First-principles data

Within r2SCAN, LiBO2 [Pca21, #29] is found to have a formation energy of -2.52 eV/atom. As measured, LiBO2 (P21/c) has a formation enthalpy of -1032.2 kJ/mol (298.15 K). Pb2YSbO6 [R3, #146] was studied in r2SCAN, where its density equals 8.21 g cm⁻³, its energy relative to competing phases equals 19 meV/atom and its cohesive energy per atom equals 5.00 eV/atom. K2NiP [P21/m, #11] was studied in r²SCAN+rVV10, where its cell volume per atom equals 33.2 A^3/atom. Ca4SbAsO [I4mm] was studied in r2SCAN, where its formation energy equals -1.91 eV/atom. Within r²SCAN+rVV10, LiCuF4 [I4/mcm, #140] is found to have a cell volume per atom of 10.2 A^3/atom. ThPoTe3 [P4/nmm] was studied in r2SCAN, where its solar absorptance αs (flat surface) equals 45 %, its plasmonic figure of merit −ε′/ε″ at 633 nm equals 0.18, its reflectivity at 633 nm equals 54 % and its visible light transmittance of a film 10 nm thick equals 46 %. Within r2SCAN, Th3IrZn3Ga2 [P-62m, #189] is found to have a density of 10.57 g cm⁻³, an energy relative to competing phases of 59 meV/atom, a cohesive energy per atom of 4.49 eV/atom and a total DOS at the Fermi energy of 0.45 per eV per atom. Within r2SCAN, RuZn [Pm-3m, #221] is found to have a largest local moment of 1.08 μ_B, a saturation magnetisation μ_0M_s of 0.50 T, an absolute DOS spin polarization at EF of 49 % and a lowest energy among non-FM spin configurations, referenced to FM of 71 meV per magnetic atom. Within PBEsol, BaAg2Ge2 [I4/mmm] is found to have a phonon-limited resistivity along the most conductive direction at 300 K of 9.98 μΩ cm, an electrical resistivity anisotropy ratio (max/min) of 2.00, a Ziman resistivity ρe-ph at T = 77 K of 2.89 μΩ cm, a phonon-limited TCR at 300 K of 0.349 % per K, a Drude relaxation time at 300 K of 11.6 fs and a PBEsol plasma energy of 5.31 eV. Within HSE06, Cs3BiF6 [Fm-3m] is found to have a formation energy of -2.66 eV/atom. Within r2SCAN, CaMg2 [Fd-3m, #227] is found to have a ρ(300 K) for 8 nm × 8 nm wire from r2SCAN of 27.6 μΩ cm. Within r²SCAN+rVV10, TlIrS2 [R-3m, #166] is found to have a formation energy of -0.44 eV/atom. 2H-WTe2 was studied in r²SCAN+rVV10, where its me* equals 0.46 mₑ. PaRu2Ga [P4/mmm, #123] was studied in r2SCAN, where its density equals 12.58 g cm⁻³, its cohesive energy per atom equals 6.09 eV/atom and its total DOS at the Fermi energy equals 0.221 per eV per atom. Within HSE06+D3, GaTe4(NH2) [P1, #1] is found to have a formation energy of -0.25 eV/atom. Ra3Ga3NbSi2O14 [P1, #1] was studied in r2SCAN, where its formation energy equals -2.81 eV/atom. L-SbOF was studied in r²SCAN+D3, where its density equals 5.32 g cm⁻³ and its energy relative to competing phases equals -9 meV/atom. Within r2SCAN, Zr3Zn [I4/mmm, #139] is found to have a cell volume per atom of 20.6 A^3/atom. K2Mg(SeO3)2 [R-3m, #166] was studied in HSE06, on the structure from r²SCAN, of the electrons alone, at long wavelengths, where its HSE06 birefringence equals 0.142 and its refractive index from the HSE06 hybrid functional equals 1.669. beta-HfNBr was studied in r²SCAN+rVV10, where its min. optical phonon freq. (Γ point) equals 83 1/cm, its highest zone-centre phonon wavenumber with the longitudinal-optical (LO) correction equals 666 1/cm and its smallest principal static dielectric constant equals 5.88. Ca2CdIn [Fm-3m, #225] was studied in r2SCAN, where its hyperbolic bandwidth equals 0.00 eV, its CIELAB chroma equals 7, its L* colour parameter equals 78, its a* (CIE 1976 L*a*b*) equals 1, its CIELAB b* equals -7 and its minimum plasma frequency over polarization directions equals 5.40 eV. Within r2SCAN, LiSr2SbO [P4/mmm, #123] is found to have a formation energy of -1.81 eV/atom. SrMgAsF [P4/nmm] was studied in r2SCAN, where its formation energy equals -2.30 eV/atom. Sn4OSe3 [Pmn21] was studied in r²SCAN+rVV10, where its maximum eigenvalue of the hole effective-mass tensor equals 7.59 mₑ, its VB1–VB2 splitting at the VBM equals 0.10 eV, its smallest vertical gap to the next band up among states near the conduction band edge equals 0.59 eV, its minimum energy spacing between the highest and second-highest valence bands near the band edge equals 0.03 eV and its avg. intralayer electron eff. mass equals 0.64 mₑ.